First-principles data

monoclinic CaY2ZrAs4 [No. 10] by DFT (r2SCAN) -> Ca 3d PDOS at E_F (states/eV/Ca atom) 0.047, Y 4d PDOS at E_F (states/eV/Y atom) 0.11, Zr 4d PDOS at E_F (states/eV/Zr atom) 0.23, As 4s PDOS at E_F (states/eV/As atom) 0.001, As 4p PDOS at E_F (states/eV/As atom) 0.11
orthorhombic Nb2Co2Zn [No. 71] by DFT (r2SCAN) -> magnetic moment 0.00 Bohr magnetons per atom
FeRh2Al3 [P4/mmm] by DFT (r2SCAN) -> bulk modulus 161 GPa
Re2P5 [P-1] by DFT (r2SCAN) -> formation energy per atom -0.44 eV atom⁻¹